Computed values

| Crystal | System | Method | Remark | E(+1/0) − EV, with EV of GaAs [eV] | Trap depth below the GaAs conduction band edge, +1/0 transition [eV] | (+1/0) charge transition level above the VBM of amorphous HfO2 [eV] | Trap depth below the conduction band of amorphous HfO2, +1/0 transition [eV] | E(0/-1) − EV, with EV of GaAs [eV] | Trap depth below the GaAs conduction band edge, 0/-1 transition [eV] |
|---|---|---|---|---|---|---|---|---|---|
| interstitial H atom near the interface of HfO2 with GaAs(110) | 5.4 Å into the amorphous HfO2 from interface 1, the upper (110) face of GaAs against HfO2, bonded to 1 O at charge +1, bonded to 2 Hf at charge -1 | HSE06 | one site in one model; one charge is only metastable; the H stays a proton, with its electrons on the stack's own atoms; this method missed its lab check | 1.60 | -0.35 | 5.01 | 0.55 | -1.33 | 2.57 |